Computed values

PET-OMat-S+D3(BJ) (machine-learned potential) gives In2Ga3As3Sb2 [Imm2, orthorhombic] a bulk modulus K of 54 GPa. hybrid DFT (HSE06) gives Sc4GeCBi [P21/m, monoclinic] a density of electronic states g(E) within roughly 0.4 eV on either side of the Fermi level of 0.509 states/eV per atom. r2SCAN+D3(BJ) predicts that a sheet of GeTiTe3 [R-3] (1 layer) has a magnetic moment per atom of 0.20 Bohr magnetons per atom. WC gives a neutral Cd vacancy (next to 4 Te) in Cd6STe5 [C222] (24-atom cell) (remark: doubtful: the moment doesn't fit the electron count, so bands are partly filled on this k-mesh) a theoretical width of the largest electronic gap close to EF of 0.577 eV and a theoretical electronic gap between occupied and empty levels of 0.000 eV. r2SCAN+SOC gives a neutral tungsten vacancy defect (Va(W)) in TiVWSi6 [P2, monoclinic] (36-atom cell) a density of electronic states g(E) within roughly 0.4 eV on either side of the Fermi level of 0.333 states/eV per atom. r2SCAN+SOC predicts that a (10-10) slab of MgYRh [P-62m, hexagonal] (18.8 Å film) has a theoretical band gap of 0.00 eV. sX-LDA predicts that a 2D slab of Ca2SCl2 [R-3m, rhombohedral] (3 layers) has a theoretical band gap of 4.44 eV. TM predicts that a (0001) slab of C40 TiSi2 (8.7 Å film) has a density of electronic states g(E) within roughly 0.2 eV on either side of the Fermi level of 0.457 states/eV per atom. DFT (r2SCAN) predicts that Cr substituting for Co in hcp Co [P63/mmc] (1 in 36) (remark: doubtful) has a density of electronic states g(E) within roughly 0.4 eV on either side of the Fermi level of 0.808 states/eV per atom, a spin polarization ratio near the Fermi energy of -65.28 %, a total magnetization of the cell of 55.6 Bohr magnetons and a highest spin magnetic moment among all atomic sites of 2.940 Bohr magnetons. sX-LDA gives silicon on the gallium site (Si(Ga)) (11-fold site) in Mg7Ga4 [P-6m2, hexagonal] (1 in 12) a density of electronic states g(E) within roughly 0.4 eV on either side of the Fermi level of 0.287 states/eV per atom. DFT (r2SCAN) predicts that Y8C4Bi [C2/m, monoclinic] has a shortest nearest-neighbor distance of 2.448 angstrom. r2SCAN+SOC gives the (100) surface of NbPt3 [Pmmn] (6.8 Å film) a density of electronic states g(E) within roughly 0.2 eV on either side of the Fermi level of 0.461 states/eV per atom. r2SCAN+D3(BJ) gives a 2D slab of Pt3SeS5 [Cm, monoclinic] (1 layer) (remark: doubtful) a valence band maximum below the vacuum level of 6.33 eV. DFT (r2SCAN) predicts that iron on the indium site (Fe(In)) in B2 RhIn (1 in 16) has a lattice constant a of 3.192 angstrom, a mean distance between the dopant and its 8 nearest neighbours of 2.721 angstrom and a volumetric strain based on volume per atom of -1.159 %. hybrid DFT (HSE06) gives the (11-20) surface of CdZn3Se3Te [P3m1] (6.2 Å film) a theoretical band gap of 2.76 eV. r2SCAN+rVV10 predicts that Cu2Ru10Ir15Co9 [P3, trigonal] (far pair) has a density of electronic states g(E) within roughly 0.4 eV on either side of the Fermi level of 0.975 states/eV per atom, a spin polarization ratio near the Fermi energy of -3.02 %, a total magnetization of the cell of 17.86 Bohr magnetons and a highest spin magnetic moment among all atomic sites of 1.965 Bohr magnetons. r2SCAN-L predicts that a neutral zinc vacancy defect (v(Zn)) (12-fold site) in Mg2Ir3Zn3 [Amm2, orthorhombic] (24-atom cell) has a density of electronic states g(E) within roughly 0.4 eV on either side of the Fermi level of 0.655 states/eV per atom. SevenNet-0 (machine-learned potential) predicts that a (11-20) slab of Ba2Pd6GeAs [R-3m, rhombohedral] (6.7 Å film) has an E_surf of 0.82 J m⁻². DFT (r2SCAN) predicts that germanium on the gallium site (Ge(Ga)) in Pt2AgGa [P4/mmm, tetragonal] (1 in 8) has a lattice constant a of 2.893 angstrom, a lattice parameter c of 7.372 angstrom, a mean distance between the dopant and its 12 nearest neighbours of 2.703 angstrom and a volumetric strain based on volume per atom of 0.219 %. DFT (PBEsol) gives a (110) slab of WNi3Zn2 [P4/mmm, tetragonal] (5.6 Å film) a density of electronic states g(E) within roughly 0.2 eV on either side of the Fermi level of 0.698 states/eV per atom. MS2 predicts that SrCaNH [Imma, orthorhombic] has a ΔE_mix vs. Fd-3m Sr2NH and Fd-3m Ca2NH of 22.54 meV atom⁻¹. DFT (PBEsol) gives W2NiCuAl4 [Pmmm, orthorhombic] a density of electronic states g(E) within roughly 0.4 eV on either side of the Fermi level of 0.480 states/eV per atom. DFT (r2SCAN) gives LaPdHg [P31m, trigonal] a lattice constant a of 7.822 angstrom and a lattice parameter c of 4.041 angstrom. r2SCAN+SOC predicts that the (100) surface of Au5Zn2 [C2/c] (12.7 Å film) has a density of electronic states g(E) within roughly 0.2 eV on either side of the Fermi level of 0.332 states/eV per atom.